Relaxed structures from a DFT study of interstitial Ta at the 90° Shockley partial in Si (Fd-3m)

They can include metastable forms and reference structures, such as a clean host or a free molecule. Learned potentials proposed many of the starting structures, and made any amorphous part.

The defect in the dipole's cell (Si576Ta, net moment 1 μB), relaxed in r2SCAN:
577
Lattice="18.8433 -18.9121 -0.0004 21.0148 18.9121 -0.0003 0 0 15.3992" pbc="T T T"
Si 16.471 -12.982 0.031
Si 23.087 -12.991 0.044
Si 18.683 -12.197 0.032
Si 25.258 -12.155 0.041
Si 11.935 -9.841 0.022
Si 7.472 -6.656 0.043
Si 9.702 -5.786 0.041
Si 30.754 3.397 0.035
Si 30.734 5.807 0.025
Si 32.964 6.674 0.032
Si 26.263 9.038 0.007
Si 28.496 9.858 0.023
Si 15.163 12.178 0.017
Si 21.752 12.208 0.027
Si 17.341 13.002 0.023
Si 23.968 12.994 0.039
Si 21.013 -16.152 0.086
Si 16.579 -15.341 0.062
Si 9.689 -3.371 0.064
Si 31.798 -2.902 0.075
Si 5.065 -2.751 0.097
Si 37.977 -0.391 0.129
Si 35.735 0.414 0.148
Si 35.388 2.769 0.06
Si 8.648 2.9 0.129
Si 4.345 3.568 0.095
Si 17.246 15.353 0.061
Si 23.87 15.354 0.076
Si 19.424 16.159 0.07
Si 4.741 -0.394 0.244
Si 2.487 0.402 0.161
Si 31.392 -0.618 0.414
Si 9.086 0.621 0.531
Si 29.183 -0.611 1.414
Si 11.352 0.632 1.429
Si 15.731 -0.394 1.701
Si 13.14 -3.47 1.825
Si 19.9 -3.538 1.847
Si 28.643 -2.867 1.821
Si 15.439 -2.739 1.827
Si 22.465 -0.395 1.813
Si 17.99 0.398 1.772
Si 24.761 0.372 1.822
Si 18.28 2.747 1.824
Si 11.774 2.913 1.788
Si 20.519 3.547 1.841
Si 13.988 3.601 1.809
Si 14.051 5.94 1.849
Si 15.305 -9.825 1.922
Si 21.951 -9.84 1.923
Si 28.519 -9.787 1.877
Si 10.82 -9.018 1.949
Si 17.534 -9.047 1.916
Si 24.146 -9.029 1.917
Si 30.726 -6.757 1.885
Si 17.561 -6.685 1.88
Si 24.165 -6.684 1.886
Si 19.793 -5.897 1.879
Si 26.367 -5.895 1.87
Si 13.082 -5.849 1.877
Si 26.421 -3.55 1.856
Si 22.14 -2.738 1.852
Si 25.023 2.718 1.855
Si 27.341 3.416 1.855
Si 27.376 5.818 1.896
Si 20.63 5.907 1.873
Si 29.62 6.64 1.944
Si 16.256 6.711 1.868
Si 22.866 6.691 1.884
Si 9.686 6.807 1.867
Si 29.615 9.04 1.946
Si 16.277 9.056 1.902
Si 22.899 9.056 1.917
Si 11.898 9.833 1.88
Si 25.132 9.838 1.927
Si 18.476 9.856 1.912
Si 18.439 12.209 1.945
Si 17.709 -16.138 1.998
Si 19.903 -15.346 2.004
Si 13.121 -12.992 1.958
Si 19.795 -12.99 1.964
Si 15.342 -12.193 1.951
Si 21.991 -12.194 1.962
Si 10.825 -6.616 1.953
Si 32.915 -5.971 1.95
Si 6.316 -5.889 1.974
Si 32.862 -3.641 2
Si 6.242 -3.516 2.011
Si 34.999 -2.759 1.993
Si 8.461 -2.649 2.025
Si 32.02 2.702 1.973
Si 5.441 2.769 2.031
Si 34.231 3.552 1.975
Si 7.568 3.664 2.041
Si 7.51 5.996 1.972
Si 25.106 12.212 1.959
Si 20.639 13.001 1.956
Si 20.537 15.357 1.992
Si 22.734 16.149 2.007
Si 1.428 -0.4 2.08
Si 34.723 -0.399 2.098
Si 39.044 0.414 2.055
Si 5.804 0.421 2.198
Si 32.493 0.373 2.199
Si 8.082 -0.311 2.388
Si 12.366 -0.302 3.423
Si 29.08 0.33 3.606
Si 14.657 0.409 3.599
Si 12.018 -2.644 3.742
Si 19.069 -0.4 3.699
Si 21.325 0.403 3.708
Si 28.664 2.667 3.712
Si 14.995 2.752 3.725
Si 23.878 3.528 3.75
Si 10.772 3.763 3.738
Si 18.64 -9.84 3.847
Si 25.228 -9.817 3.846
Si 20.853 -9.051 3.843
Si 14.187 -9.026 3.844
Si 27.422 -9.033 3.803
Si 14.202 -6.652 3.807
Si 20.876 -6.696 3.81
Si 27.42 -6.71 3.795
Si 29.629 -5.998 3.801
Si 16.453 -5.894 3.799
Si 23.088 -5.895 3.81
Si 29.632 -3.678 3.787
Si 16.544 -3.533 3.757
Si 23.19 -3.546 3.782
Si 18.802 -2.75 3.761
Si 25.399 -2.737 3.794
Si 25.791 -0.423 3.779
Si 21.61 2.753 3.759
Si 17.217 3.544 3.752
Si 17.322 5.901 3.788
Si 23.975 5.893 3.803
Si 10.779 6.068 3.779
Si 12.997 6.747 3.777
Si 19.538 6.7 3.8
Si 26.229 6.657 3.793
Si 26.262 9.046 3.845
Si 12.999 9.068 3.797
Si 19.569 9.059 3.833
Si 15.195 9.845 3.832
Si 21.786 9.847 3.844
Si 21.013 -16.151 3.939
Si 16.575 -15.34 3.918
Si 16.469 -12.982 3.885
Si 23.088 -12.989 3.894
Si 18.681 -12.199 3.884
Si 25.259 -12.152 3.89
Si 11.954 -9.815 3.872
Si 7.473 -6.657 3.894
Si 9.703 -5.787 3.891
Si 9.69 -3.371 3.914
Si 31.759 -2.814 3.896
Si 5.065 -2.75 3.948
Si 35.383 2.772 3.92
Si 30.875 3.498 3.9
Si 4.345 3.57 3.946
Si 30.788 5.874 3.872
Si 33.004 6.715 3.883
Si 28.498 9.856 3.872
Si 15.163 12.18 3.871
Si 21.752 12.208 3.878
Si 17.341 13.004 3.874
Si 23.968 12.993 3.888
Si 17.246 15.356 3.915
Si 23.87 15.355 3.927
Si 19.425 16.162 3.923
Si 37.992 -0.388 3.985
Si 2.485 0.403 4.022
Si 35.759 0.421 4.01
Si 8.647 2.899 3.978
Si 31.365 -0.48 4.102
Si 4.74 -0.393 4.099
Si 9.087 0.62 4.38
Si 11.354 0.632 5.278
Ta 27.301 0.982 5.413
Si 15.732 -0.394 5.548
Si 17.992 0.397 5.617
Si 24.514 0.375 5.577
Si 11.774 2.913 5.637
Si 28.518 -9.789 5.724
Si 30.729 -6.771 5.718
Si 17.547 -6.696 5.731
Si 24.158 -6.695 5.737
Si 13.081 -5.851 5.728
Si 19.776 -5.913 5.729
Si 26.365 -5.92 5.723
Si 19.866 -3.558 5.695
Si 26.43 -3.582 5.702
Si 13.141 -3.471 5.676
Si 28.645 -2.871 5.736
Si 22.095 -2.769 5.695
Si 15.44 -2.74 5.676
Si 22.284 -0.42 5.674
Si 18.284 2.745 5.673
Si 24.923 2.697 5.677
Si 20.523 3.548 5.686
Si 27.372 3.489 5.704
Si 13.989 3.6 5.657
Si 14.052 5.939 5.696
Si 20.63 5.907 5.72
Si 27.357 5.872 5.713
Si 16.257 6.711 5.717
Si 22.867 6.692 5.728
Si 9.687 6.806 5.715
Si 11.901 9.822 5.718
Si 13.113 -13.001 5.817
Si 19.791 -12.994 5.816
Si 15.335 -12.201 5.807
Si 21.988 -12.199 5.813
Si 15.298 -9.833 5.774
Si 21.946 -9.845 5.773
Si 17.527 -9.056 5.768
Si 10.819 -9.022 5.8
Si 24.142 -9.038 5.768
Si 10.824 -6.618 5.806
Si 6.317 -5.889 5.824
Si 32.9 -5.938 5.783
Si 32.831 -3.596 5.82
Si 34.983 -2.748 5.837
Si 32.007 2.685 5.847
Si 34.217 3.541 5.845
Si 7.509 5.995 5.821
Si 29.627 6.633 5.793
Si 29.612 9.038 5.8
Si 16.277 9.056 5.752
Si 22.899 9.056 5.763
Si 25.132 9.837 5.773
Si 18.475 9.857 5.761
Si 18.437 12.211 5.796
Si 25.107 12.211 5.808
Si 20.637 13.002 5.807
Si 20.534 15.358 5.845
Si 17.704 -16.141 5.853
Si 19.899 -15.349 5.857
Si 6.242 -3.516 5.861
Si 8.462 -2.649 5.875
Si 29.253 -0.596 5.918
Si 1.418 -0.401 5.941
Si 34.665 -0.393 5.917
Si 39.028 0.411 5.924
Si 5.441 2.769 5.882
Si 7.569 3.663 5.89
Si 22.732 16.149 5.859
Si 32.394 0.339 6.034
Si 5.806 0.421 6.05
Si 8.085 -0.311 6.239
Si 12.368 -0.301 7.273
Si 14.66 0.409 7.45
Si 25.524 -0.453 7.544
Si 27.411 -6.739 7.647
Si 29.638 -3.791 7.638
Si 23.151 -3.564 7.628
Si 16.535 -3.541 7.611
Si 18.792 -2.756 7.619
Si 25.364 -2.794 7.613
Si 12.019 -2.644 7.593
Si 19.031 -0.402 7.566
Si 21.269 0.412 7.599
Si 14.995 2.752 7.574
Si 21.6 2.757 7.613
Si 17.219 3.542 7.6
Si 23.873 3.532 7.625
Si 10.775 3.763 7.588
Si 17.323 5.899 7.637
Si 23.973 5.897 7.647
Si 10.78 6.068 7.628
Si 12.999 6.747 7.625
Si 19.539 6.699 7.649
Si 12.999 9.068 7.644
Si 16.462 -12.99 7.738
Si 23.084 -12.995 7.744
Si 18.675 -12.206 7.735
Si 25.255 -12.162 7.741
Si 11.931 -9.849 7.724
Si 18.634 -9.848 7.698
Si 25.22 -9.83 7.697
Si 20.846 -9.06 7.694
Si 27.415 -9.056 7.655
Si 14.168 -9.048 7.695
Si 7.473 -6.657 7.744
Si 14.191 -6.668 7.659
Si 20.863 -6.706 7.66
Si 29.634 -6.084 7.652
Si 16.443 -5.904 7.651
Si 23.073 -5.912 7.657
Si 9.703 -5.787 7.742
Si 27.737 0.305 7.737
Si 28.421 2.649 7.665
Si 30.751 3.372 7.739
Si 30.726 5.788 7.731
Si 26.23 6.654 7.663
Si 32.956 6.664 7.735
Si 26.261 9.044 7.69
Si 19.569 9.058 7.681
Si 21.786 9.846 7.692
Si 15.19 9.858 7.674
Si 28.497 9.855 7.725
Si 15.152 12.198 7.707
Si 21.752 12.207 7.726
Si 17.333 13.009 7.722
Si 23.968 12.993 7.737
Si 21.011 -16.155 7.79
Si 16.567 -15.349 7.773
Si 9.691 -3.371 7.764
Si 5.066 -2.751 7.798
Si 31.735 -2.845 7.752
Si 37.934 -0.394 7.841
Si 35.374 2.761 7.779
Si 8.649 2.9 7.827
Si 4.343 3.565 7.796
Si 17.232 15.362 7.76
Si 23.87 15.354 7.777
Si 19.412 16.161 7.772
Si 31.169 -0.558 7.886
Si 4.74 -0.394 7.95
Si 2.484 0.4 7.875
Si 35.672 0.402 7.869
Si 9.091 0.621 8.23
Si 11.358 0.633 9.129
Si 29.034 -0.64 9.336
Si 15.721 -0.394 9.408
Si 26.397 -3.6 9.548
Si 13.138 -3.473 9.527
Si 19.875 -3.549 9.55
Si 28.614 -2.935 9.531
Si 15.436 -2.741 9.53
Si 22.325 -0.391 9.522
Si 17.976 0.398 9.485
Si 24.554 0.417 9.489
Si 18.279 2.746 9.526
Si 11.777 2.915 9.487
Si 13.992 3.601 9.508
Si 20.518 3.551 9.543
Si 14.053 5.94 9.546
Si 21.942 -9.851 9.624
Si 15.291 -9.843 9.624
Si 28.519 -9.798 9.575
Si 17.521 -9.059 9.618
Si 24.136 -9.047 9.619
Si 30.737 -6.799 9.579
Si 17.547 -6.696 9.582
Si 24.147 -6.706 9.586
Si 13.078 -5.854 9.579
Si 19.778 -5.908 9.581
Si 26.35 -5.936 9.567
Si 32.899 -5.946 9.635
Si 22.106 -2.746 9.552
Si 24.95 2.749 9.557
Si 27.247 3.489 9.553
Si 20.629 5.909 9.572
Si 27.335 5.863 9.594
Si 29.598 6.621 9.646
Si 16.258 6.712 9.564
Si 22.866 6.692 9.58
Si 9.687 6.799 9.566
Si 29.61 9.028 9.65
Si 16.276 9.059 9.594
Si 22.899 9.056 9.612
Si 11.905 9.801 9.576
Si 25.132 9.836 9.622
Si 18.475 9.856 9.61
Si 18.435 12.211 9.642
Si 17.701 -16.146 9.703
Si 19.897 -15.353 9.707
Si 13.091 -13.025 9.664
Si 19.789 -12.998 9.666
Si 15.318 -12.214 9.655
Si 21.985 -12.204 9.664
Si 10.813 -9.027 9.65
Si 10.822 -6.622 9.655
Si 6.316 -5.889 9.674
Si 32.83 -3.603 9.675
Si 6.243 -3.516 9.711
Si 34.975 -2.747 9.69
Si 8.463 -2.649 9.725
Si 31.956 2.642 9.69
Si 5.442 2.767 9.731
Si 34.177 3.514 9.689
Si 7.569 3.661 9.74
Si 7.509 5.992 9.671
Si 25.107 12.209 9.655
Si 20.635 13 9.655
Si 20.53 15.357 9.691
Si 22.729 16.146 9.707
Si 1.405 -0.405 9.786
Si 34.559 -0.406 9.792
Si 39.008 0.404 9.765
Si 32.223 0.273 9.857
Si 5.809 0.42 9.898
Si 8.087 -0.311 10.087
Si 12.366 -0.301 11.127
Si 27.943 0.312 11.229
Si 14.657 0.41 11.309
Si 12.018 -2.644 11.444
Si 19.047 -0.4 11.421
Si 25.674 -0.401 11.363
Si 14.996 2.754 11.428
Si 10.774 3.762 11.438
Si 18.635 -9.845 11.547
Si 25.222 -9.829 11.547
Si 14.166 -9.05 11.544
Si 20.849 -9.053 11.543
Si 27.417 -9.053 11.503
Si 14.191 -6.669 11.508
Si 20.873 -6.695 11.51
Si 27.413 -6.735 11.493
Si 29.634 -6.068 11.491
Si 16.443 -5.904 11.502
Si 23.085 -5.894 11.507
Si 29.636 -3.768 11.467
Si 16.537 -3.541 11.462
Si 23.178 -3.539 11.478
Si 18.795 -2.753 11.471
Si 25.395 -2.748 11.465
Si 21.292 0.411 11.454
Si 28.383 2.647 11.457
Si 21.596 2.759 11.472
Si 17.22 3.545 11.456
Si 23.858 3.551 11.485
Si 17.322 5.903 11.488
Si 23.968 5.911 11.508
Si 10.78 6.067 11.48
Si 13 6.741 11.479
Si 19.541 6.699 11.503
Si 26.222 6.681 11.519
Si 13.002 9.059 11.502
Si 19.569 9.058 11.532
Si 26.254 9.058 11.55
Si 15.194 9.848 11.522
Si 21.788 9.843 11.544
Si 21.015 -16.155 11.637
Si 16.558 -15.352 11.617
Si 16.459 -12.992 11.584
Si 23.086 -12.995 11.594
Si 18.673 -12.205 11.583
Si 25.257 -12.161 11.591
Si 11.928 -9.852 11.573
Si 7.473 -6.658 11.593
Si 9.702 -5.787 11.591
Si 9.691 -3.371 11.614
Si 31.757 -2.878 11.63
Si 5.065 -2.752 11.646
Si 35.361 2.756 11.619
Si 30.727 3.368 11.585
Si 4.345 3.565 11.645
Si 30.719 5.786 11.58
Si 32.95 6.66 11.583
Si 28.494 9.856 11.574
Si 15.158 12.185 11.552
Si 21.752 12.205 11.575
Si 17.335 13.007 11.571
Si 23.969 12.987 11.588
Si 23.87 15.349 11.625
Si 17.235 15.36 11.607
Si 19.414 16.16 11.619
Si 37.923 -0.396 11.684
Si 2.486 0.399 11.714
Si 35.651 0.395 11.705
Si 8.648 2.899 11.677
Si 4.741 -0.395 11.794
Si 31.277 -0.597 11.942
Si 9.088 0.621 12.08
Si 29.053 -0.619 13.021
Si 11.353 0.633 12.979
Si 15.733 -0.393 13.26
Si 17.993 0.398 13.341
Si 24.649 0.406 13.323
Si 11.774 2.914 13.338
Si 28.517 -9.793 13.427
Si 30.733 -6.786 13.425
Si 17.554 -6.691 13.431
Si 24.159 -6.694 13.434
Si 13.08 -5.852 13.428
Si 19.785 -5.901 13.43
Si 26.363 -5.923 13.414
Si 26.425 -3.585 13.389
Si 13.141 -3.471 13.377
Si 19.888 -3.542 13.399
Si 28.641 -2.902 13.367
Si 15.44 -2.739 13.381
Si 22.122 -2.737 13.4
Si 22.392 -0.387 13.361
Si 18.284 2.748 13.381
Si 24.972 2.748 13.396
Si 20.524 3.548 13.405
Si 27.273 3.487 13.385
Si 13.988 3.602 13.36
Si 14.052 5.941 13.402
Si 20.632 5.907 13.428
Si 27.342 5.863 13.434
Si 16.256 6.713 13.416
Si 22.868 6.692 13.443
Si 9.686 6.803 13.417
Si 16.276 9.059 13.447
Si 11.902 9.811 13.425
Si 17.707 -16.142 13.543
Si 13.099 -13.014 13.511
Si 19.793 -12.994 13.512
Si 15.325 -12.207 13.503
Si 21.988 -12.198 13.511
Si 15.295 -9.837 13.473
Si 21.947 -9.844 13.472
Si 17.526 -9.054 13.467
Si 10.815 -9.024 13.499
Si 24.142 -9.038 13.467
Si 10.824 -6.619 13.504
Si 32.913 -5.98 13.489
Si 6.315 -5.889 13.523
Si 32.858 -3.651 13.532
Si 34.988 -2.759 13.544
Si 31.968 2.661 13.537
Si 34.19 3.526 13.533
Si 7.509 5.993 13.522
Si 29.601 6.63 13.494
Si 29.611 9.034 13.498
Si 22.899 9.056 13.469
Si 25.132 9.836 13.484
Si 18.476 9.856 13.46
Si 18.437 12.21 13.491
Si 25.106 12.209 13.512
Si 20.637 12.999 13.504
Si 20.533 15.356 13.538
Si 19.902 -15.349 13.551
Si 6.242 -3.516 13.559
Si 8.461 -2.649 13.574
Si 1.415 -0.404 13.625
Si 39.023 0.408 13.596
Si 5.442 2.767 13.58
Si 7.569 3.662 13.59
Si 22.731 16.146 13.554
Si 34.62 -0.411 13.67
Si 5.807 0.42 13.745
Si 32.335 0.313 13.804
Si 8.085 -0.311 13.936
Si 12.363 -0.301 14.974
Si 28.064 0.328 15.019
Si 25.769 -0.393 15.213
Si 14.654 0.409 15.153
Si 27.418 -6.716 15.347
Si 29.638 -6.042 15.339
Si 29.651 -3.735 15.318
Si 16.545 -3.536 15.311
Si 23.199 -3.527 15.324
Si 18.807 -2.749 15.32
Si 25.422 -2.734 15.308
Si 12.016 -2.644 15.292
Si 19.085 -0.399 15.269
Si 21.349 0.401 15.302
Si 28.426 2.662 15.284
Si 14.992 2.752 15.276
Si 21.622 2.752 15.326
Si 17.214 3.546 15.303
Si 23.894 3.53 15.341
Si 10.773 3.763 15.289
Si 17.32 5.903 15.338
Si 10.779 6.068 15.33
Si 12.996 6.751 15.331
Si 18.643 -9.837 15.396
Si 25.226 -9.821 15.397
Si 14.173 -9.042 15.393
Si 20.857 -9.045 15.392
Si 27.42 -9.038 15.355
Si 14.196 -6.662 15.357
Si 20.884 -6.687 15.358
Si 16.45 -5.898 15.351
Si 23.097 -5.883 15.355
Si 23.982 5.894 15.364
Si 26.242 6.649 15.379
Si 19.537 6.701 15.352
Si 12.997 9.073 15.355
Si 19.569 9.059 15.382
Si 15.195 9.844 15.379
Si 21.786 9.847 15.395
